First-principles data

* Mg11CdZn12O24 [P-3m1]: r²SCAN+rVV10 density 5.58 g/cm³, energy above competing phases 54 meV/atom, cohesive energy 4.50 eV/atom
* GeNb$_3$N$_4$ [R-3m]: r²SCAN volume 12 Å³/atom
* Pr$_2$HfS$_5$ [Pnma]: r²SCAN bulk modulus 83 GPa
* BaLa7As6TeS [Pmmm]: r²SCAN+rVV10 volume 30 Å³/atom
* Nd$_2$(C$_2$H$_{10}$N$_2$)(SO$_4$)$_4$ [P-1]: r²SCAN+D4 (remark: 4f moments left out) magnetic moment 0.0 μB/atom
* Gd$_8$Ti$_4$O$_{19}$ [P-1]: r²SCAN bulk modulus 136 GPa
* Hf$_2$Re$_3$Al [P6$_3$/mmc]: r²SCAN magnetic moment 0.0 μB/atom
* CdSc$_2$Te$_4$ [Fd-3m]: r²SCAN+rVV10 volume 32 Å³/atom
* Nb$_5$H$_4$S$_2$ [I4/mmm]: GGA-PBEsol magnetic moment 0.0 μB/atom
* Li$_2$CoO$_3$ [C2/m]: r²SCAN+U magnetic moment 0.0 μB/atom
* B2 RhGa [Pm-3m]: r²SCAN computed band gap 0.0 eV
* TaRuSi [Pnma]: r²SCAN density 11.77 g/cm³, energy above competing phases -72 meV/atom, cohesive energy 6.99 eV/atom, states at Fermi level 0.63 per eV per atom
* Mg2GeSiP4 [I-4]: r²SCAN+rVV10 volume 21 Å³/atom
* Fe$_7$MoP$_8$Se$_8$ [P1]: r²SCAN density 6.25 g/cm³, energy above competing phases 102 meV/atom, cohesive energy 3.91 eV/atom
* Ta$_{15}$CuC$_8$ [P3m1], ISPIN = 1: r²SCAN computed band gap 0.0 eV
* Hf$_5$NbC$_6$(2-1-14) surface [P3$_1$12]: RPBE adsorption energy of H by RPBE -0.20 eV